DFT results

Compound, Symmetry, Case, Theory, Result
In1 Pt1 Rh2, "P4/mmm, tetragonal", "Cd incorporated on the In sublattice, 1/8 substitution", LDA (VWN), density of states within about 0.4 eV of the Fermi energy 0.968 states/eV per atom
Mo1 V3, "Cmcm, orthorhombic", "(001) surface plane, 8.6 Å slab", LDA, density of states within about 0.2 eV of the Fermi energy 1.207 states/eV per atom
Al3 Co2 Zn1, "P4/mmm, tetragonal", -, r2SCAN+rVV10, magnetic moment per atom 0.2 μB/atom
Cu1 Y3 Zn2, "P4/mmm, tetragonal", "(101) surface plane, 6.6 Å slab", r2SCAN+D3(BJ)-ATM, density of states within about 0.2 eV of the Fermi energy 0.996 states/eV per atom